r2SCAN+rVV10 run on isolated slab with 4 metal-atom layers built from bulk P21/c Hf0.5Zr0.5O2 in the (111) orientation, alternating Hf/Zr atomic layers, clean surfaces (remark: not checked against measurements) finished: average bond length in cation layer 1 from the surface (averaged over both surfaces) = 2.108 Å, average bond length in cation layer 2 from the surface (averaged over both surfaces) = 2.130 Å
hybrid DFT (HSE06) run on ZnInGaO4 (space group R3m, rhombohedral), nitrogen interstitial finished: d_min(N–O), q = +3 = 1.22 Å, d_min(N–O), q = +2 = 1.32 Å, d_min(N–O), q = +1 = 1.24 Å, d_min(N–O), q = 0 = 1.33 Å
HSE06+rVV10 on r2SCAN+rVV10 geometries run on lone tin (Sn) atom on free-standing monolayer h-BN with a six-atom vacancy cluster forming one ring (remark: the same calculation in r2SCAN+rVV10 missed its lab check) finished: binding energy at the most stable site, relative to the free atom (positive = bound) = 5.69 eV, saddle-point energy for permeation relative to the free atom = -5.71 eV, energy of the lowest-energy site referenced to the adatom on the pristine sheet = -5.15 eV, energy relative to an adatom on the pristine sheet at the transition state for passing through = -5.17 eV
DFT (r2SCAN) run on alpha-Al2O3, diffusion of oxygen-site nitrogen via oxygen vacancies, path: the lowest for long-range travel, charge +1 (remark: a rival form or path lies close; not checked against measurements) finished: energy barrier to migration with the cell volume changed hydrostatically by -1.5% = 2.804 eV, energy barrier to migration with the cell volume changed hydrostatically by +1.5% = 2.513 eV, hopping barrier for (001) biaxial strain of -2% = 3.205 eV, hopping barrier for (001) biaxial strain of +2% = 2.154 eV, migration energy at -1% strain under uniaxial stress along [100], most favorable orientation = 2.724 eV, migration energy at +1% strain under uniaxial stress along [100], most favorable orientation = 2.577 eV
DFT (r2SCAN) run on non-crystalline In–Ga–Zn oxide with [In]:[Ga]:[Zn] = 1:1:4, O atom (bonded to 1 In, 1 Ga and 2 Zn; 2.85 Å from the defect) (the lower in shift of 2 such) at an O vacancy (charge 0; the missing O was bonded to 1 Ga and 2 Zn; nearest metals Ga at 1.5 Å, Zn at 1.7 Å, Zn at 1.7 Å, Zn at 3.4 Å and Zn at 3.4 Å) (remark: not checked against measurements; a learned potential made the glass; with the core hole its sign may differ) finished: initial-state O 1s core-level binding energy shift relative to the O average in the defect-free film = 0.29 eV, initial-state O 1s core-level shift (CLS) from the same atom's binding energy in the pristine structure = -0.19 eV
r2SCAN-D4//PBE0-D3(BJ) run on gas-phase reaction SnCl2(NHMe2) → SnCl2 + HNMe2 (remark: not checked against measurements) finished: DH_298 (bond dissociation enthalpy) = 113.7 kJ mol⁻¹
ωB97M-V/C-PCM//B3LYP-D4 run on aqueous cleavage of the Si-O bond of SiF-O at a corner of the cage Si4O6, whose other corners bear H (a cluster model of SiO2) by HF2⁻, 3 extra explicit H2O, [etchant] = 1 M, associative pathway (remark: this method missed its lab check) finished: Gibbs energy change ΔG for forming the prereaction complex from the separated reactants at 25 °C = 35.7 kJ mol⁻¹, free energy of the Si–F bond-forming transition state TS1 relative to the isolated reactants at 25 °C = 38.6 kJ mol⁻¹, Gibbs free energy of the first intermediate (adduct) relative to the separated reactants at 25 °C = -4.0 kJ mol⁻¹, Gibbs free energy ΔG at 25 °C of the second transition state, in which the Si–F bond forms and hydrogen is transferred, referenced to infinitely separated reactants = 2.7 kJ mol⁻¹, Gibbs free energy of the second intermediate (adduct) relative to the separated reactants at 25 °C = -17.5 kJ mol⁻¹, G(product complex) − G(separated reactants) at 25 °C = -83.9 kJ mol⁻¹
DFT (LDA) run on wurtzite GaN with Gd on 33.3% of the cation sites, (0001) film at -2% biaxial strain, one quasi-random Ga32Gd16N48 cell, single domain (remark: the same calculation in r2SCAN+rVV10 missed its lab check) finished: substrate-clamped piezoelectric constant d33,f in the out-of-plane direction = 4.15 pm/V
B2GP-PLYP-D3(BJ)//ωB97X-D3(BJ) run on gas-phase ion-pair formation e⁻ + AlH(nPr) → AlH⁻ + nPr⁺ (rearranged) + e⁻ (remark: not checked against measurements) finished: reaction threshold energy from thermochemistry at 0 K = 8.83 eV
DFT (r2SCAN) run on lanthanum-doped wurtzite AlN (16.7% of cation sites) with dopants filling consecutive basal planes in turn, unstrained single-domain Al40La8N48 supercell (remark: not checked against measurements) finished: piezoelectric tensor component e33 = 1.22 C m⁻², piezoelectric tensor component e31 = -0.47 C m⁻², piezoelectric tensor component e15 = -0.71 C m⁻², clamped-film piezoelectric coefficient e31,f = -0.91 C m⁻²
rev-vdW-DF2//r2SCAN+rVV10 run on β-Si3N4(0001) surface with 6.0 NH2 groups and 6.0 NH groups per nm², etch step (*N)2(*NH)TiF + H2O(g) → (*N)2TiF(OH)···*NH2 (H2O adding across the Ti-N back bond (to *NH); Ti in place of the reacting Si atom), lateral cell size: 1.50 nm² (remark: r2SCAN+rVV10 missed its lab check on barriers) finished: E_act (adsorbed reactants → TS) = 0.72 eV, transition-state energy relative to the separated reactants = 0.20 eV, ΔE‡_rev = 0.56 eV
r2SCAN+rVV10 run on wurtzite Al0.67Sc0.33N with Y on 8.33% of the cation sites, (0001) film at -2% biaxial strain, one quasi-random Al28Sc16Y4N48 cell, uniform polarization reversal through the layered hexagonal structure (remark: not checked against measurements) finished: polarization reversal barrier = 349.7 meV per formula unit, E_reversed − E_initial (dopants fixed in place) = 6.3 meV per formula unit
rev-vdW-DF2 run on interstitial B in the subsurface of Co/Si-terminated CoSi(100), B areal density 1.3 nm⁻², energetically preferred site between 2.15 and 4.3 Å deep (remark: metastable, as a structure with a displaced host atom lies lower) finished: largest shift in a host atom's position = 0.38 Å, host-lattice strain energy = 1.65 eV
DFT (LDA) run on TiO2:Ga (rutile, 2 Ga_Ti + 1 V_O in 8 f.u.), most stable configuration found, (110)-oriented film coherently strained on MoO2, P1 symmetry, axes of the ideal rutile cell with a ≤ b, monodomain, 0 K, fixed strain (remark: the same calculation in r2SCAN+rVV10 missed its lab check; for one orientation of the dopants; the cell is polar, so this may be a frozen ferroelectric's response; undoped rutile TiO2 comes out much too soft) finished: minimum principal static relative permittivity = 32.3, intermediate principal component of the diagonalized static dielectric tensor = 35.4, largest eigenvalue of the static dielectric tensor = 78.1
r2SCAN+rVV10//rev-vdW-DF2 run on elementary step NH* → H* + N* on the Al-terminated (110) surface of γ-phase TiAl (remark: the same calculation in rev-vdW-DF2 missed its lab check; the slab's lower magnetic state isn't used) finished: transition-state energy relative to the adsorbed reactant = 1.03 eV
optB88-vdW//rev-vdW-DF2 run on reaction Ru(OH)* → RuO* + H* on Ru/Si-terminated CsCl-type RuSi(110) (remark: the same calculation in rev-vdW-DF2 missed its lab check) finished: transition-state energy relative to the adsorbed reactant = 1.45 eV